First-principles data

According to DD-PBE0 on HSE06 geometries, the Nb(Mg) defect in MgO (S = 1 center, net charge +1, near-D4h geometry) has a net spin on all the Mg atoms of 0.05 electrons, a net spin on all the Nb atoms of 1.52 electrons and a net spin on all the O atoms of 0.43 electrons.